Simulation summary

At the rev-vdW-DF2 level, CoH(PF2)(PF3)2(a) → CoH(PF3)2(a) + PF2(a), CoAl(110), Al/Co termination (remark: the program warned about an electronic state) shows a Co-P bond length in the transition state (breaking bond) of 3.66 Å, a transition-state imaginary-mode wavenumber with immobile slab atoms, sign dropped of 45 1/cm, a net charge on the adsorbate at the saddle point (Bader partitioning) of -1.24 e and a zero-point vibrational energy correction to the forward reaction barrier of -0.03 eV.
According to rev-vdW-DF2, CoH(PF3)3(a) → CoH(PF3)2(a) + PF3(a), CoSi(100), Co/Si termination has a Co-P bond length in the transition state (breaking bond) of 3.23 Å, a transition-state imaginary-mode wavenumber with immobile slab atoms, sign dropped of 22 1/cm, a net charge on the adsorbate at the saddle point (Bader partitioning) of -0.47 e and a zero-point vibrational energy correction to the forward reaction barrier of 0.00 eV.